compound & space group & functional & result \\
\hline
Sc$_4$MnPd$_2$Zn & R$\bar{3}$m & PBEsol & volume 16.9 Å³ per atom \\
Mg$_2$Hg$_3$Zn$_2$Te$_7$ & R3m & r2SCAN & calculated smallest direct gap 0.516 eV \\
Ti$_2$Al$_3$Ir$_3$ & R$\bar{3}$m & PBEsol & bulk modulus 191 GPa \\
Sc5In4Tl & P4/mmm & optB88-vdW & density of states within about 0.2 eV of the Fermi level 0.960 states/eV per atom \\